Compound  Symmetry  Method  Result
NaVO3  Pc  DD-RSH-CAM  calculated DD-RSH-CAM direct–fundamental gap difference E_g,dir − E_g 0.00 eV
rhombohedral InRbO2  R-3m, #166  HSE06, of the electrons alone, at long wavelengths  birefringence Δn 0.121; refractive index 1.900